Simulation summary

Task: estimate the result of a mean-field microkinetic model on r2SCAN+rVV10//rev-vdW-DF2 (worse than guessing on published processes) for thermal ALD of Rh on Rh(211) from Rh(acac)3, then O2 (doses: 10 Pa for 2 s then 100 Pa for 10 s, with 5 s purges, acac: acetylacetonate) (remark: this model missed its lab check; every site acts as a step edge in the model; the model has no sink for the precursor's carbon, so any that stays limits growth; crowding rests on a rough rule; saturation is unsure, as dense layers rebuild the surface; the slab's lower magnetic state isn't used; no growth of Rh, with solid Rh2O3 favoured; that may be false, as this functional puts deposition too far uphill).
Answer: net Rh deposition per ALD cycle at 100 °C 0.00 atoms/nm²